DFT results

Within DFT-r2SCAN, nickel substituting for copper at the (211) twin boundary in θ-CuAl₂ (one solute per 0.74 nm² of GB, occupying the Cu site that is most compressed) (remark: not checked against measurements) is found to have a segregation energy relative to a substitutional site in bulk CuAl₂ (negative = favorable segregation) of 0.01 eV.
Ni substituting for Cu at the coincidence interface of Al-terminated θ-CuAl2(001) with Ta-terminated WC-type TaN(0001) (substituting on the most open Cu site, one solute atom per 1.08 nm², matched at 3:15 surface cells, rotated by 15°, TaN strained by 0.1% and -3.7%) was studied in DFT-r2SCAN (remark: not checked against measurements; an idealized interface, with no sites tried inside the TaN), where its segregation energy relative to a substitutional site in bulk CuAl₂ (negative = favorable segregation) equals 0.21 eV.